DFT results

## wurtzite ZnO in P63mc, Si on Zn's site next to a vacancy of Zn, charge +2, spin 1, about Cs symmetry, nucleus: Zn with 4 O at 1.94 to 2.00 Å, 2.0 Å from the atom with the most spin, mean of 2 alike, the lower in isotropic coupling's size of 2 such
HSE06 results
remark: the isotropic part lacks core polarization
⁶⁷Zn isotropic hyperfine interaction A_iso: -9.68 MHz
axial hyperfine parameter b(⁶⁷Zn) (where A∥ = a + 2b): -0.93 MHz